Simulation summary

strontium aluminum silicide (Sr₂Al₃Si₄) (Cmce, No. 64); r2SCAN; density of states at the Fermi level: 0.34 per eV per atom
Y-Rh-In compound YRhIn (P-62m, No. 189); r2SCAN; density of states at the Fermi level: 0.59 per eV per atom
Y-Hf-In compound YHf₂In₄ (I4/mmm, No. 139); r2SCAN; density of states at the Fermi level: 0.43 per eV per atom
ZrTa2Al (P4mm); r2SCAN; density of states at the Fermi level: 0.70 per eV per atom
Ag-Zn-Al compound AgZn₅Al (C2/c, No. 15); r2SCAN; density of states at the Fermi level: 0.21 per eV per atom
palladium copper germanide (Pd₆Cu₂Ge) (C2/m, No. 12); r2SCAN; density of states at the Fermi level: 0.39 per eV per atom
Mg-Hf-Au compound MgHf₂Au₂ (P4/mbm, No. 127); r2SCAN; density of states at the Fermi level: 0.51 per eV per atom
francium silver bromide (Fr₂AgBr₄) (I4/mmm, No. 139); r2SCAN+rVV10; density of states at the Fermi level: 0.45 per eV per atom
Ba6Y3Cu9O20 (Pmmm); r2SCAN; density of states at the Fermi level: 0.27 per eV per atom
Mo-Fe compound Mo₃Fe (Cmmm, No. 65); r2SCAN; density of states at the Fermi level: 0.56 per eV per atom
calcium copper germanide (Ca₃CuGe₂) (Pnma, No. 62); r2SCAN; density of states at the Fermi level: 0.61 per eV per atom
CaCeH5 (I41md); r2SCAN; density of states at the Fermi level: 0.15 per eV per atom
BaCu2Si3 (Cmcm); r2SCAN; density of states at the Fermi level: 0.36 per eV per atom
CaPd2Ge (Cmcm); r2SCAN; density of states at the Fermi level: 0.38 per eV per atom
Zr-Ir-Zn compound Zr₂Ir₉Zn (P4/mmm, No. 123); r2SCAN; density of states at the Fermi level: 0.83 per eV per atom
zirconium iridium platinum silicide (Zr₂Ir₃PtSi₄) (P-4m2, No. 115); r2SCAN; density of states at the Fermi level: 0.28 per eV per atom
NbRhTe5 (Cmcm); r2SCAN+rVV10; density of states at the Fermi level: 0.39 per eV per atom
La2Ni4AuGe3 (P-4m2); r2SCAN; density of states at the Fermi level: 0.71 per eV per atom
Mg2IrGa (P63/mmc); r2SCAN; density of states at the Fermi level: 0.52 per eV per atom
NiIrCu2 (C2/m); r2SCAN; density of states at the Fermi level: 0.76 per eV per atom
W-Pt-Cu compound WPt₆Cu (P4/mmm, No. 123); r2SCAN; density of states at the Fermi level: 0.58 per eV per atom
Mg-Ga compound MgGa₁₂ (Im-3, No. 204); r2SCAN; density of states at the Fermi level: 0.30 per eV per atom
K2Mn3(AsO4)3 (C2/c); r2SCAN+U; density of states at the Fermi level: 0.050 per eV per atom
Sc2AgAl (Fm-3m); r2SCAN; density of states at the Fermi level: 0.58 per eV per atom